Computed values

Ca2LaNbO6 (P21/c), +1% uniaxial strain along [001] by PET-MAD-S 1.6 (machine-learned potential) → energy relative to the unstrained cell 0.507 meV/atom, uniaxial stress, positive in tension 1.150 GPa
ZrCrSb (Pnma), +0.8% [010] uniaxial strain by SevenNet-l3i5 (machine-learned potential) → energy relative to the unstrained cell 0.134 meV/atom, uniaxial stress, positive in tension 0.284 GPa
RbZn4As3 (P4/mmm), +1% biaxial strain in the (001) plane, other dimensions held by PBEsol → energy relative to the unstrained cell 1.172 meV/atom, mean in-plane stress, positive in tension 1.012 GPa
Pb7SnS6Se2 (C2/m), -1.5% (100) biaxial strain, out-of-plane dimension fixed by PBEsol → energy relative to the unstrained cell 4.498 meV/atom, mean in-plane stress, positive in tension -1.895 GPa
K2TaNbO6 (Cm), +2% [001] uniaxial strain by PBEsol → energy relative to the unstrained cell 1.636 meV/atom, uniaxial stress, positive in tension 2.178 GPa
SiGe4 (R-3m), biaxial ε_∥ = -1%, (11-20) plane by PBEsol → energy relative to the unstrained cell 2.558 meV/atom, mean in-plane stress, positive in tension -1.734 GPa
Li6TaBiO8 (Fmm2), -3% uniaxial strain along [010], other dimensions held by PBEsol → energy relative to the unstrained cell 4.953 meV/atom, uniaxial stress, positive in tension -5.606 GPa
stannite-type Cu2HgGeS4, biaxial ε_∥ = -1%, (110) plane by r2SCAN → energy relative to the unstrained cell 1.693 meV/atom, mean in-plane stress, positive in tension -1.375 GPa
CaTiIrAl (P4/nmm), biaxial ε_∥ = -0.5%, (110) plane by SCAN+rVV10 → energy relative to the unstrained cell 0.696 meV/atom, mean in-plane stress, positive in tension -1.156 GPa
hafnium indium carbide MAX phase, -1% [1-100] uniaxial strain by MACE-MPA-0 (machine-learned potential) → energy relative to the unstrained cell 1.241 meV/atom, uniaxial stress, positive in tension -2.264 GPa
Ge2Sn4Se5Te (P3m1), sheared by +1.5% between the [1-100] and [11-20] axes by PBEsol → energy relative to the unstrained cell 0.619 meV/atom, shear stress 0.522 GPa
Ni7Mg (Fm-3m), biaxial ε_∥ = -0.5%, (001) plane by PET-OMat-S (machine-learned potential) → energy relative to the unstrained cell 0.353 meV/atom, mean in-plane stress, positive in tension -1.019 GPa
IrCo2 (P-3m1), +2.4% (0001) biaxial strain, out-of-plane dimension fixed by MACE-MPA-0 (machine-learned potential) → energy relative to the unstrained cell 27.07 meV/atom, mean in-plane stress, positive in tension 13.51 GPa
barium metaborate (BaB2O4) (R3c), -1% [0001] uniaxial strain by PET-OMat-S (machine-learned potential) → energy relative to the unstrained cell 0.172 meV/atom, uniaxial stress, positive in tension -0.404 GPa
cubic double perovskite Ba2UZnO6, +4.5% (001) biaxial strain, out-of-plane dimension fixed by r2SCAN+rVV10 → energy relative to the unstrained cell 42.77 meV/atom, mean in-plane stress, positive in tension 8.810 GPa
Ga2S2Te (I41md), -0.5% [100] uniaxial strain by r2SCAN → energy relative to the unstrained cell 0.168 meV/atom, uniaxial stress, positive in tension -0.310 GPa
HgZn4S2Te3 (R3m), biaxial ε_∥ = -1%, (0001) plane by BEEF-vdW → energy relative to the unstrained cell 1.597 meV/atom, mean in-plane stress, positive in tension -0.812 GPa
rock-salt zinc monoxide (Fm-3m), -1% [111] uniaxial strain by r2SCAN → energy relative to the unstrained cell 0.741 meV/atom, uniaxial stress, positive in tension -2.441 GPa
CoRh3Cu4Al8 (Imm2), biaxial ε_∥ = +1.5%, (001) plane by r2SCAN (remark: doubtful) → energy relative to the unstrained cell 6.589 meV/atom
Ni4AgPdSn8 (C2/m), biaxial ε_∥ = -3%, (001) plane by MACE-MPA-0 (machine-learned potential) → energy relative to the unstrained cell 13.55 meV/atom, mean in-plane stress, positive in tension -3.530 GPa
SnGeSi7C3 (Cm), -4.5% (001) biaxial strain, out-of-plane dimension fixed by PET-OMat-S (machine-learned potential) → energy relative to the unstrained cell 55.93 meV/atom, mean in-plane stress, positive in tension -13.56 GPa
C3H3N7O3 (P-1), +1.6% biaxial strain in the (100) plane by PET-MAD-S 1.6+D3(BJ) (machine-learned potential) → energy relative to the unstrained cell 0.409 meV/atom, mean in-plane stress, positive in tension 0.355 GPa
In6TaVO8 (Pmm2), -1.6% biaxial strain in the (001) plane by PBEsol (remark: doubtful: the cell isn't fully relaxed) → energy relative to the unstrained cell 1.960 meV/atom, mean in-plane stress, positive in tension -1.031 GPa
Li2Ti7Nb6O30 (P3), -1.5% [1-100] uniaxial strain by PBEsol → energy relative to the unstrained cell 1.236 meV/atom, uniaxial stress, positive in tension -2.288 GPa
TiTeSe2 (Pm), under uniaxial strain of +3.6% in the [100] direction, other dimensions fixed by rev-vdW-DF2 (remark: doubtful) → energy relative to the unstrained cell 8.542 meV/atom
SnSi3O8 (Immm), -0.75% [100] uniaxial strain by rigid-ion Morse (force field) → energy relative to the unstrained cell 0.650 meV/atom, uniaxial stress, positive in tension -3.036 GPa
Au3InBi (P3m1), biaxial ε_∥ = +2%, (0001) plane by PET-OMat-S (machine-learned potential) → energy relative to the unstrained cell 3.798 meV/atom, mean in-plane stress, positive in tension 1.262 GPa
CsCuF6 (R-3), biaxial ε_∥ = +1.5%, (10-10) plane by r2SCAN → energy relative to the unstrained cell 0.664 meV/atom, mean in-plane stress, positive in tension 0.444 GPa
Sc2Pd2Pb (P4/mbm), biaxial ε_∥ = +3%, (110) plane by PBEsol (remark: doubtful) → energy relative to the unstrained cell 15.13 meV/atom
silver orthothiophosphate (Ag3PS4) (I-42m), biaxial ε_∥ = -1%, (001) plane by r2SCAN → energy relative to the unstrained cell 0.707 meV/atom, mean in-plane stress, positive in tension -0.498 GPa
In3Ga3PSb5 (Pm), +0.8% uniaxial strain along [001] by PET-MAD-S 1.6 (machine-learned potential) → energy relative to the unstrained cell 0.500 meV/atom, uniaxial stress, positive in tension 0.657 GPa
InAlAs2 (P3m1), -3% (11-20) biaxial strain, out-of-plane dimension fixed by r2SCAN → energy relative to the unstrained cell 24.29 meV/atom, mean in-plane stress, positive in tension -5.378 GPa